First-principles data

| crystal | symmetry | functional | remark | bulk modulus [GPa] |
|---|---|---|---|---|
| In2PSb | P3m1 | DFT-PBEsol | - | 52 |
| Al2NP | R3m | PET-OMat-S (machine-learned potential) | - | 109 |
| Hf4Au4InGa3 | P-43m | DFT-PBEsol | - | 134 |
| MgCd2Zn3Te6 | P3m1 | MACE-MPA-0 (machine-learned potential) | - | 39 |
| MgCdSSe | Pmm2 | DFT-PBEsol | - | 54 |
| InGaAs2O8 | P-1 | MACE-MPA-0 (machine-learned potential) | - | 172 |
| FeRu3Al8 | Immm | DFT-PBEsol | doubtful: it relaxed to a cell whose proportions differ from the given one's by over 8% | 173 |
| ScLu2AlO6 | C2/m | MACE-MPA-0+D3(BJ) (machine-learned potential) | - | 177 |